Compound & Case & Functional & Remark & Result \\
\hline
splitting of surface-bound AlH2(N(CH3)3) into surface-bound AlH2 and N(CH3)3 fragments on the (110) face of tungsten & - & harmonic transition-state theory on optB88-vdW//rev-vdW-DF2 & the same calculation in rev-vdW-DF2 missed its lab check on barriers & lg(k_fwd/s⁻¹) at 200 °C 2.6; lg(k_fwd/s⁻¹) at 300 °C 4.5; lg(k_fwd/s⁻¹) at 400 °C 5.9; base-10 logarithm of the per-site reverse rate constant in s⁻¹ at 300 °C and unit coverages 7.5 \\
decomposition step of surface-bound cyclic C(CCH2)CHCHCHCH to cyclic C(CCH)CHCHCHCH plus adsorbed H on Al/Ir-terminated IrAl(110) & - & harmonic transition-state theory on rev-vdW-DF2 & this method missed its lab check on barriers & lg(k_fwd/s⁻¹) at 200 °C 6.8; lg(k_fwd/s⁻¹) at 300 °C 7.9; lg(k_fwd/s⁻¹) at 400 °C 8.7; base-10 logarithm of the per-site reverse rate constant in s⁻¹ at 300 °C and unit coverages 5.3; log10 of the probability of reaction per surface impingement from the gas at 300 °C 0.0 \\
the reaction Al(N(CH3)2)2(acac)* → Al(N(CH3)2)(acac)* + N(CH3)2* on Al/Ni-terminated NiAl(110) & acac: acetylacetonate & harmonic transition-state theory on rev-vdW-DF2 & this method missed its lab check on barriers & lg(k_fwd/s⁻¹) at 200 °C 10.1; lg(k_fwd/s⁻¹) at 300 °C 10.6; lg(k_fwd/s⁻¹) at 400 °C 11.0; base-10 logarithm of the per-site reverse rate constant in s⁻¹ at 300 °C and unit coverages 8.9; log10 of the probability of reaction per surface impingement from the gas at 300 °C 0.0 \\
SiHCH3* → CH3* + SiH* on Si-terminated tetragonal MoSi2(112) & - & harmonic transition-state theory on RPBE//rev-vdW-DF2 & - & lg(k_fwd/s⁻¹) at 200 °C 1.3; lg(k_fwd/s⁻¹) at 300 °C 3.2; lg(k_fwd/s⁻¹) at 400 °C 4.6 \\
*CHCHCHCHCC + *O → *CHCCHCHCC + *OH on Mo(110) & - & harmonic transition-state theory on optB88-vdW//rev-vdW-DF2 & the same calculation in rev-vdW-DF2 missed its lab check on barriers; a lower path, on which other bonds change too, may exist & 200 °C forward rate constant per site at unit coverages, log10(k/s⁻¹) -4.7; 300 °C forward rate constant per site at unit coverages, log10(k/s⁻¹) -1.6; 400 °C forward rate constant per site at unit coverages, log10(k/s⁻¹) 0.6; base-10 logarithm of the per-site reverse rate constant in s⁻¹ at 300 °C and unit coverages 0.0 \\
reaction Ti(N(CH3)2)2* → Ti(N(CH3)2)* + N(CH3)2* on Al-terminated γ-TiAl(110) & - & harmonic transition-state theory on RPBE//rev-vdW-DF2 & may include the slab's own magnetism & lg(k_fwd/s⁻¹) at 200 °C 0.3; lg(k_fwd/s⁻¹) at 300 °C 2.5; lg(k_fwd/s⁻¹) at 400 °C 4.0; base-10 logarithm of the per-site reverse rate constant in s⁻¹ at 300 °C and unit coverages 9.1 \\
surface reaction Al(CH3)(ads) + H(ads) → Al(ads) + CH4(ads) on Ru(0001) & - & harmonic transition-state theory on r2SCAN+rVV10//rev-vdW-DF2 & the same calculation in rev-vdW-DF2 missed its lab check on barriers & 200 °C forward rate constant per site at unit coverages, log10(k/s⁻¹) -6.8; 300 °C forward rate constant per site at unit coverages, log10(k/s⁻¹) -3.4; 400 °C forward rate constant per site at unit coverages, log10(k/s⁻¹) -1.0; base-10 logarithm of the per-site reverse rate constant in s⁻¹ at 300 °C and unit coverages 3.0 \\
fragmentation of adsorbed CH3OH into CH3 and OH adspecies on Si-terminated NiSi2(111) & - & harmonic transition-state theory on RPBE//rev-vdW-DF2 & - & lg(k_fwd/s⁻¹) at 200 °C 6.2; lg(k_fwd/s⁻¹) at 300 °C 7.6; lg(k_fwd/s⁻¹) at 400 °C 8.6; base-10 logarithm of the per-site reverse rate constant in s⁻¹ at 300 °C and unit coverages -11.6; log10 of the probability of reaction per surface impingement from the gas at 300 °C -9.1 \\
the reaction MoO2(NH2)* → MoO(NH)(OH)* on Mo/N-terminated β-Mo2N(001) & - & harmonic transition-state theory on RPBE//rev-vdW-DF2 & - & lg(k_fwd/s⁻¹) at 200 °C -2.9; lg(k_fwd/s⁻¹) at 300 °C -0.1; lg(k_fwd/s⁻¹) at 400 °C 1.9; log10 of the reverse rate constant in s⁻¹ at 300 °C 5.6 \\
the reaction SiCH3* + H* → CH4* + Si* on Co/Si-terminated CoSi(100) & - & harmonic transition-state theory on RPBE//rev-vdW-DF2 & - & 200 °C forward rate constant per site at unit coverages, log10(k/s⁻¹) -3.8; 300 °C forward rate constant per site at unit coverages, log10(k/s⁻¹) -0.8; 400 °C forward rate constant per site at unit coverages, log10(k/s⁻¹) 1.4; base-10 logarithm of the per-site reverse rate constant in s⁻¹ at 300 °C and unit coverages -1.9 \\
the reaction CH2NH* → CH2N* + H* on Al-terminated Al3Ta(110) & - & harmonic transition-state theory on RPBE//rev-vdW-DF2 & - & lg(k_fwd/s⁻¹) at 200 °C 0.8; lg(k_fwd/s⁻¹) at 300 °C 3.0; lg(k_fwd/s⁻¹) at 400 °C 4.6; base-10 logarithm of the per-site reverse rate constant in s⁻¹ at 300 °C and unit coverages 4.0; log10 of the probability of reaction per surface impingement from the gas at 300 °C -8.3 \\
H-transfer step from adsorbed CH3CHCH to the Rh(111) surface, CH3CHCH* → CH3CCH* + H* & - & harmonic transition-state theory on optB88-vdW//rev-vdW-DF2 & the same calculation in rev-vdW-DF2 missed its lab check on barriers & lg(k_fwd/s⁻¹) at 200 °C 10.7; lg(k_fwd/s⁻¹) at 300 °C 11.1; lg(k_fwd/s⁻¹) at 400 °C 11.4; base-10 logarithm of the per-site reverse rate constant in s⁻¹ at 300 °C and unit coverages 6.7 \\